| compound | space group | case | method | remark | result |
|---|---|---|---|---|---|
| tetragonal MnFeZn4 | P4/mmm, No. 123 | uniaxially strained by +0.8% along [100] | hybrid DFT (HSE06) | - | computed band gap Eg 0.0 eV |
| rhombohedral Ba2RhCu2 | R-3m, No. 166 | - | r2SCAN+SOC | - | near-Fermi-level density of states (DOS, window half-width ≈ 0.2 eV) 0.739 states/eV per atom |
| monoclinic MnCr3Al2B4 | Cm, No. 8 | - | DFT (PBEsol) | - | mean atomic volume 9 Å³/atom |
| rhombohedral AlB4Sb5 | R3m, No. 160 | - | TM | - | mean atomic volume 20 Å³/atom |
| orthorhombic Sr3CaSO3 | Amm2, No. 38 | - | r2SCAN+D3(BJ)-ATM | - | hole effective mass (harmonic mean over directions) 0.809 m_0; maximum phonon frequency at Γ (simulation cell) 401.2 cm-1 |
| tetragonal PtLi2Cu4 | I4/mmm, No. 139 | same cell size and shape as PtAu2Cu4 | r2SCAN+SOC | - | near-Fermi-level density of states (DOS, window half-width ≈ 0.2 eV) 0.318 states/eV per atom |
| tetragonal Cd2PtAg | P4/mmm, No. 123 | - | DFT (PBEsol) | - | basal-plane ρλ 13.40 10⁻¹⁶ Ω m²; product of resistivity and electron mean free path along the c direction 9.766 10⁻¹⁶ Ω m²; VRH Poisson's ratio 0.359; longitudinal acoustic velocity (polycrystalline average) 3.696 km/s; transverse elastic wave velocity in the polycrystal 1.731 km/s; Debye temperature derived from elastic moduli 224.1 K |
| trigonal YAlAs2 | P3m1, No. 156 | - | vdW-DF2 | - | me* 0.11 m_0 |
| monoclinic AgRh3Cu6 | Pm, No. 6 | - | PET-OMat-S (machine-learned potential) | - | G_Hill 62.43 GPa; Hill-averaged Young's modulus 165.5 GPa; maximum phonon frequency at Γ (simulation cell) 263.6 cm-1; energy of mixing ΔE_mix (reference states: Rh2Cu3 and Ag2Cu3, both in space group R-3m) 51.88 meV/atom; VRH Poisson's ratio 0.326; longitudinal acoustic velocity (polycrystalline average) 4.916 km/s |
| rhombohedral In4GaN2Sb3 | R3m, No. 160 | - | DFT (r2SCAN) | - | mean atomic volume 25 Å³/atom |
| La2Ni3P4 | P-4m2 | - | DFT (PBEsol) | without LO-TO splitting | ω_max(Γ) 338 cm-1 |
| trigonal Re3S5Se | P3m1, No. 156 | - | r2SCAN+D3(BJ)-ATM | - | mean atomic volume 19 Å³/atom |